Calculated properties

crystal, symmetry, system, functional, remark, result
AlN, Fm-3m, "(001) surface, 12.2 Å film", PBEsol, -, mean distance to the closest neighbouring atom 2.019 Å; distance between the top and bottom atomic planes of the slab 10.23 Å; shortest interatomic contact 2.003 Å
wulfenite (lead(II) molybdate), -, "substitutional Ta impurity at the Mo site, sublattice concentration 1/4", PBEsol, "doubtful: the moment doesn't fit the electron count, so bands are partly filled on this k-mesh", net μ_spin per cell 0.552 Bohr magnetons; largest local magnetic moment (spin contribution) 0.046 Bohr magnetons
ordered In0.5Ga0.5N, "Cm, #8", "(0 1 0)-oriented surface, 15.1 Å thick", LDA, doubtful: it includes the strain energy of another functional's geometry, E_surf 1.7 J/m2
titanium monosilicide (TiSi), -, "thin (100)-oriented layer, with a thickness of about 7 Å", optB86b-vdW, -, work function φ 4.1 eV
B1 potassium fluoride, -, "(1 1 0)-oriented surface, 5.6 Å thick", PBEsol, -, electron affinity 1.0 eV
thorium oxyselenide (ThOSe), "P4/nmm, #129", -, r²SCAN, doubtful, εs 25
Al3Sb2P, I-4m2, "(100) surface, 8.5 Å film", HSE06, -, calculated energy band gap 1.3 eV
BaBiO2Cl, Cmcm, -, r²SCAN, doubtful: it includes the strain energy of another functional's geometry, E_form -2.3 eV/atom
ordered Sr0.6Ca0.4O, "C2/m, #12", "neutral Ca antisite on the Sr site (site 2 of 2), cell size N_atoms = 30", LDA, -, average outward relaxation of the first-neighbor shell around the defect -0.075 Å; largest displacement of a host atom 0.078 Å
MoSiC2, "R3m, #160", "substitutional Ta impurity at the Mo site, 25% Ta substitution", PBEsol, -, DOS within ~0.4 eV of EF 0.416 states/eV per atom
TaMoS4, "P-6m2, #187", "neutral S vacancy (next to 3 Ta), pure-element reservoirs, 24-atom supercell", vdW-DF-C09, doubtful: it includes the strain energy of another functional's geometry, E_form 3.4 eV
niobium disulphide (NbS2), "P63mc, #186", "2D sheet, 3 monolayers", PBE+D3(BJ), -, DOS within ~0.2 eV of EF 0.578 states/eV per atom
Fe4MnPdPt2Ni8, "Fmm2, #42", -, PET-OMat-S (machine-learned potential), -, polycrystalline transverse sound velocity 2.747 km s⁻¹; θD from elastic constants 395.2 K
HfTiO4, Pc, "(010) surface, 4.9 Å film", LDA, -, VBM depth below vacuum 8.1 eV
wurtzite LiBr, P63mc, "neutral Br vacancy, 36-atom cell", optB88-vdW, -, net μ_spin per cell 1.001 Bohr magnetons; largest local magnetic moment (spin contribution) 0.027 Bohr magnetons
Hf4CN2, "I-4m2, #119", "neutral N vacancy (site 1 of 2), pure-element reservoirs, 35-atom supercell", PET-OMat-S (machine-learned potential), -, E_form 3.7 eV
ordered Mg0.5Zn0.5O, "P3m1, #156", "neutral Zn vacancy (site 1 of 3), pure-element reservoirs, 48-atom supercell", PBEsol, -, E_form 5.3 eV
FeMoSi2, -, "thin (001)-oriented layer, roughly 9 angstroms thick, using the ordered phase's crystallographic axes", PBEsol, -, DOS within ~0.2 eV of EF 0.932 states/eV per atom; spin polarization near the Fermi level -11.79 %; largest local magnetic moment (spin contribution) 1.379 Bohr magnetons
BYNO (Ba2YNbO6), "Fm-3m, #225", "(1 1 0)-oriented surface, 9.0 Å thick", PBE, -, E_surf 1.2 J/m2
ordered Zn0.25Cd0.75S, "Cm, #8", "neutral Zn antisite on the Cd site (site 1 of 3), pure-element reservoirs, 32-atom supercell", PBEsol, -, E_form -0.3 eV
ordered Ge0.5SiSn0.5C, "P3m1, #156", -, SevenNet-l3i5 (machine-learned potential), -, G_VRH 52.42 GPa; Young's modulus (Voigt–Reuss–Hill average) 137.7 GPa; C11 179.6 GPa; C12 79.50 GPa; C13 92.74 GPa; C33 231.2 GPa
SbI3Cl7F, P1, -, LDA, -, CBM effective mass 1.82 mₑ
Rb2Sc2Bi2S, "I4/mmm, #139", -, PBE, -, DOS within ~0.4 eV of EF 0.286 states/eV per atom
calcium iodide (CaI2), "Pnnm, #58", "(0 0 1)-oriented surface, 4.5 Å thick", SevenNet-0 (machine-learned potential), -, E_surf 0.1 J/m2
Nb2SC MAX phase, "P63/mmc, #194", "substitutional P impurity at the C site, sublattice concentration 1/8", PBE, doubtful: it includes the strain energy of another functional's geometry, substitution energy 0.6 eV
AgNiSn2, "P-3m1, #164", "(10-10)-oriented surface, 14.3 Å thick", LDA, doubtful: it includes the strain energy of another functional's geometry, E_surf 1.1 J/m2
SnGeSi, "Cm, #8", "(0 1 0)-oriented surface, 4.2 Å thick hydrogen-passivated film", HSEsol, -, calculated energy band gap 2.6 eV
anti-rutile dititanium nitride, -, -, LDA, -, DOS within ~0.4 eV of EF 0.511 states/eV per atom
gamma-gallium(II) selenide, -, "2D sheet, 2 monolayers", rev-vdW-DF2, -, CBM effective mass 0.13 mₑ
MgCdTi2O6, R3, -, PBEsol, doubtful, CBM effective mass 2.46 mₑ
lithium calcium silicate (Li2CaSiO4), "I-42m, #121", "(1 0 0)-oriented surface, 12.6 Å thick", LDA, doubtful: the cell may not be fully relaxed, VBM depth below vacuum 7.0 eV
ordered ZnS0.4Te0.6, "R3m, #160", "(11-20)-oriented surface, 6.1 Å thick", r²SCAN, -, electron affinity 3.5 eV